Computed values

1. (100) germanium substrate, originally bare with buckled dimers in a p(2×2) pattern, that has taken up 4.7 × 10¹⁴ F atoms cm⁻², recoil ejection of F from the surface, kick along the outward normal to the F atom, which has 1 F-Ge bond to the surface and is outermost, 1.28 nm² cell at 0 K: r2SCAN (remark: Bader's method divides the host's own bonds unreliably) mean Bader charge on the bonded Ge neighbors before the kick 0.65 e
2. Si₀.₅Ge₀.₅(100)-(2×1):H surface (initially one H per dimer atom) with HF added at a coverage of 3.3 nm⁻², recoil ejection of H from the surface, kick along the outward normal to the H atom, which has 1 H-Ge bond to the surface and lies 1.79 Å below the highest atom, 1.22 nm² cell at 0 K: r2SCAN (remark: Bader's method divides the host's own bonds unreliably) mean Bader charge on the bonded Ge neighbors before the kick 0.14 e